Q: What does HSE06 on r²SCAN geometries give for GaAs (F-43m) with Si on 3.12% of the As sites (6.9×10²⁰ cm⁻³) (periodic array of neutral dopants, at the undoped r2SCAN lattice, no spin-orbit coupling) (remark: not checked against measurements)?
A: The rigid-band E_V − E_F of the undoped host at the same hole density is 0.228 eV and the g(E_F) of the undoped host in the rigid-band model at equal hole concentration is 4.7e+21 per eV per cm³.

Q: What does harmonic transition-state theory on r²SCAN+rVV10//rev-vdW-DF2 give for the reaction Mo(NH3)(CO)4* → Mo(NH3)(CO)3* + CO* on Mo/N-terminated β-Mo2N(001) (remark: the same calculation in rev-vdW-DF2 missed its lab check on barriers; only an estimate, as no saddle converged)?
A: The lg(k_fwd/s⁻¹) at 200 °C is 7.7, the lg(k_fwd/s⁻¹) at 300 °C is 8.5, the lg(k_fwd/s⁻¹) at 400 °C is 9.0 and the log10 of the reverse reaction rate per site in s⁻¹ at unit coverages and 300 °C is 6.7.

Q: What does r2SCAN give for N at the Ru(0001)/O-terminated α-quartz SiO2(0001) coincidence interface (ground-state solute site, one solute per 0.82 nm² of interface, lattice-matched at 13:4 surface cells with a 13.9° twist, SiO2 strained by -0.9% and -0.9%) (remark: an idealized interface, with no sites tried inside the SiO2)?
A: The nearest Ru neighbor distance of the N solute is 1.90 Å, the nearest O neighbor distance of the N solute is 2.59 Å, the Bader charge on the N solute atom is -0.83 e and the nitrogen solute atomic volume from Voronoi analysis is 13.2 Å3.

Task: estimate the LAK result for chromium tetraboride (space group Pnnm) (DFT-r2SCAN optimised structure, c_0 < a_0 < b_0).
Answer: Sharvin conductance per unit area through the (001) plane 0.0935 ×10¹⁵ S/m², Sharvin conductance per unit area through the (100) plane 0.214 ×10¹⁵ S/m², Sharvin conductance per unit area through the (010) plane 0.181 ×10¹⁵ S/m², Sharvin conductance per unit area through the (110) plane 0.199 ×10¹⁵ S/m², Sharvin conductance per unit area through the (101) plane 0.137 ×10¹⁵ S/m² and Sharvin conductance per unit area through the (011) plane 0.123 ×10¹⁵ S/m²

Q: What does PBEsol give for off-center H on the Si site in platinum silicide (space group Pnma) (remark: the crystal distorts easily, so it may depend on the cell)?
A: The Ω_rel (supercell size: 192 sites) is -5.1 Å3, the d_min(defect–Pt) is 1.77 Å, the Δr(H), displacement of the defect atom from the site centre is 1.00 Å and the Bader charge of the H defect atom is -0.02 e.

Task: estimate the LDA result for anatase TiO2 with 1 Y for Ti and 1 Ta for Ti in 8 formula units (lowest arrangement found, stress-free, space group P1, the ideal anatase cell's axes a ≤ b) (remark: not checked against measurements; the cell is polar, so this may be a frozen ferroelectric's response; includes local shifts around the defects).
Answer: point-charge polarization with formal ionic charges 4.9 μC/cm2

Task: estimate the r²SCAN+rVV10//rev-vdW-DF2 result for the reaction Al(N(CH3)2)(Cp)* → Al(Cp)* + N(CH3)2* on Al-terminated Al3Ta(110) (remark: the same calculation in rev-vdW-DF2 missed its lab check).
Answer: activation energy from the adsorbed reactant 1.13 eV

Q: What does r²SCAN+rVV10 give for benzoic acid adsorbed on a-Si3N4 slab terminated by NH2 (4.3 nm⁻²) and NH (4.3 nm⁻²) (supercell area of 1.16 nm²) (remark: not checked against measurements; one patch of a glass that a learned potential made; the slab has a lower form)?
A: The molecular adsorption energy (negative if bound) is -1.18 eV.